First-principles data

Calculations on an In atom (neighbours O at 2.06, 2.08, 2.10 and 2.27 Å; nearest metal Ga at 3.02 Å; 1.94 Å from the defect) at an O vacancy (charge +1; the missing O was bonded to 1 In and 2 Ga; nearest metals Ga at 1.7 Å, In at 1.9 Å, Ga at 2.3 Å, Ga at 3.2 Å and Ga at 3.4 Å) in amorphous indium gallium oxide with an atomic In:Ga ratio of 1:5 with HSE06 on r2SCAN geometries (remark: a learned potential made the glass; this form is never the stable one in HSE06) yield a net s spin on the atom (in its PAW sphere) of 0.044 electrons, a net p spin on the atom (in its PAW sphere) of 0.037 electrons and a net d spin on the atom (in its PAW sphere) of 0.019 electrons.
With r2SCAN, we obtain for a Zn atom (neighbours O at 1.91, 1.95 and 1.98 Å; nearest metal In at 2.95 Å; 2.08 Å from the defect) at an O vacancy (charge +1; the missing O was bonded to 1 Ga and 3 Zn; nearest metals Ga at 1.8 Å, Zn at 2.1 Å, Zn at 2.9 Å, Zn at 3.1 Å and Ga at 3.3 Å) in melt-quenched amorphous InGaZnO4 (quench rate 3 K/ps) (remark: a learned potential made the glass; it may ionize in a larger cell; this form is never the stable one in HSE06) a net s spin on the atom (in its PAW sphere) of 0.009 electrons, a net p spin on the atom (in its PAW sphere) of 0.010 electrons and a net d spin on the atom (in its PAW sphere) of 0.008 electrons.
Calculations on an In atom (neighbours O at 2.09, 2.10, 2.16, 2.19 and 2.23 Å; nearest metal In at 3.12 Å; 4.32 Å from the defect) at an O vacancy (charge +1; the missing O was bonded to 3 In; nearest metals In at 1.8 Å, In at 2.1 Å, In at 2.3 Å, In at 3.1 Å and Ga at 3.3 Å) in amorphous InGaZnO_x (In/Ga/Zn molar ratio 2/1/1) with HSE06 on r2SCAN geometries (remark: a learned potential made the glass; it may ionize in a larger cell; this form is never the stable one in HSE06) yield a net s spin on the atom (in its PAW sphere) of 0.006 electrons, a net p spin on the atom (in its PAW sphere) of 0.002 electrons and a net d spin on the atom (in its PAW sphere) of 0.000 electrons.
With HSE06 on r2SCAN geometries, we obtain for a Zn atom (neighbours O at 1.92, 1.97, 2.00 and 2.00 Å; nearest metal Ga at 3.08 Å; 4.64 Å from the defect) at an O vacancy (charge +1; the missing O was bonded to 1 Ga and 2 Zn; nearest metals Ga at 1.8 Å, Zn at 1.9 Å, Zn at 2.6 Å, Zn at 2.8 Å and Zn at 2.9 Å) in amorphous Ga-Zn oxide (Ga:Zn = 1:5) (remark: a learned potential made the glass; this form is never the stable one in HSE06) a net s spin on the atom (in its PAW sphere) of 0.003 electrons, a net p spin on the atom (in its PAW sphere) of 0.003 electrons and a net d spin on the atom (in its PAW sphere) of 0.001 electrons.
With LAK on r2SCAN geometries, we obtain for an O atom (neighbours Ga at 1.87 Å (which has 5 O), In at 2.09 Å (6 O), In at 2.19 Å (4 O), In at 2.40 Å (6 O); 3.58 Å from the defect) at an O vacancy (charge +1; the missing O was bonded to 2 In and 1 Ga; nearest metals In at 2.0 Å, Ga at 3.1 Å, In at 3.1 Å, Ga at 3.2 Å and Ga at 3.2 Å) in amorphous indium gallium oxide with an atomic In:Ga ratio of 1:1 (remark: a learned potential made the glass; this form is never the stable one in HSE06) a net s spin on the atom (in its PAW sphere) of 0.008 electrons and a net p spin on the atom (in its PAW sphere) of 0.064 electrons.
With r2SCAN, we obtain for an In atom (neighbours O at 2.08, 2.11, 2.14, 2.15 and 2.23 Å; nearest metal Zn at 3.06 Å; 4.76 Å from the defect) at an O vacancy (charge +1; the missing O was bonded to 2 In, 1 Ga and 1 Zn; nearest metals Ga at 1.9 Å, In at 2.1 Å, Zn at 2.5 Å, In at 2.7 Å and Ga at 3.0 Å) in amorphous InGaZnO_x (In/Ga/Zn molar ratio 1/1/2) (remark: a learned potential made the glass; this form is never the stable one in HSE06) a net s spin on the atom (in its PAW sphere) of 0.005 electrons, a net p spin on the atom (in its PAW sphere) of 0.004 electrons and a net d spin on the atom (in its PAW sphere) of 0.001 electrons.
With HSE06 on r2SCAN geometries, we obtain for a Ga atom (neighbours O at 1.83, 1.86, 1.88 and 1.93 Å; nearest metal Zn at 2.79 Å; 3.61 Å from the defect) at interstitial H (charge 0; as H on metal; nearest metals Zn at 1.7 Å, Ga at 2.8 Å, Ga at 2.8 Å, Zn at 3.0 Å and Zn at 3.1 Å) in amorphous InGaZnO_x (In/Ga/Zn molar ratio 1/3/2) (remark: a learned potential made the glass; the structure isn't a minimum in HSE06; this form is never the stable one in HSE06) a net s spin on the atom (in its PAW sphere) of -0.001 electrons, a net p spin on the atom (in its PAW sphere) of -0.001 electrons and a net d spin on the atom (in its PAW sphere) of 0.001 electrons.
With r2SCAN, we obtain for an H atom (neighbours Ga at 1.63 Å (which has 4 O), Ga at 2.00 Å (5 O); nearest O at 2.41 and 2.53 Å) at an O vacancy holding one H (charge 0; as H on metal; the missing O was bonded to 2 In and 2 Ga; nearest metals In at 1.7 Å, Zn at 1.8 Å, Ga at 2.2 Å, Ga at 3.2 Å and Ga at 3.6 Å) in amorphous In-Ga-Zn oxide (In:Ga:Zn = 2:3:1) (remark: a learned potential made the glass; it may ionize in a larger cell; this form is never the stable one in HSE06) a net s spin on the atom (in its PAW sphere) of 0.008 electrons.
With r2SCAN, we obtain for a Ga atom (neighbours O at 1.84, 1.87 and 1.87 Å; nearest metal In at 3.03 Å; 1.81 Å from the defect) with the most spin in its sphere at an O vacancy (charge +1; the missing O was bonded to 2 Ga and 1 Zn; nearest metals Ga at 1.8 Å, Ga at 1.9 Å, Zn at 2.2 Å, Zn at 3.6 Å and Zn at 3.7 Å) in amorphous In-Ga-Zn oxide (In:Ga:Zn = 1:4:1) (remark: a learned potential made the glass; this form is never the stable one in HSE06) a net s spin on the atom (in its PAW sphere) of 0.070 electrons, a net p spin on the atom (in its PAW sphere) of 0.085 electrons and a net d spin on the atom (in its PAW sphere) of 0.007 electrons.
Calculations on an H atom (neighbours Ga at 1.65 Å (which has 3 O), Ga at 1.97 Å (4 O); nearest O at 2.53 and 2.53 Å) at an O vacancy holding one H (charge 0; as H on metal; the missing O was bonded to 2 Ga and 1 Zn; nearest metals Ga at 1.8 Å, Zn at 2.0 Å, Ga at 2.2 Å, Ga at 2.6 Å and Ga at 2.8 Å) in amorphous gallium zinc oxide with an atomic Ga:Zn ratio of 5:1 with LAK on r2SCAN geometries (remark: a learned potential made the glass; this form is never the stable one in HSE06) yield a net s spin on the atom (in its PAW sphere) of 0.028 electrons.
With r2SCAN, we obtain for a Zn atom (neighbours O at 2.01, 2.01 and 2.13 Å; nearest metal Ga at 2.68 Å; 3.33 Å from the defect) at an O vacancy holding one H (charge 0; as H on metal; the missing O was bonded to 2 Ga and 2 Zn; nearest metals Ga at 1.8 Å, Zn at 2.6 Å, Zn at 2.8 Å, Zn at 3.3 Å and Ga at 3.4 Å) in amorphous Ga-Zn oxide (Ga:Zn = 1:2) (remark: a learned potential made the glass; this form is never the stable one in HSE06) a net s spin on the atom (in its PAW sphere) of 0.057 electrons, a net p spin on the atom (in its PAW sphere) of 0.050 electrons and a net d spin on the atom (in its PAW sphere) of 0.013 electrons.
With r2SCAN, we obtain for a Ga atom (neighbours O at 1.85, 1.89 and 1.98 Å; nearest metal Ga at 3.14 Å; 2.42 Å from the defect) with the most spin in its sphere at an O vacancy holding one H (charge 0; as H on metal; the missing O was bonded to 3 Ga; nearest metals Ga at 2.2 Å, Ga at 2.4 Å, Ga at 2.6 Å, Ga at 3.1 Å and Ga at 3.3 Å) in Ga2O3 in the amorphous state (remark: a learned potential made the glass; this form is never the stable one in HSE06) a net s spin on the atom (in its PAW sphere) of 0.230 electrons, a net p spin on the atom (in its PAW sphere) of 0.144 electrons and a net d spin on the atom (in its PAW sphere) of -0.004 electrons.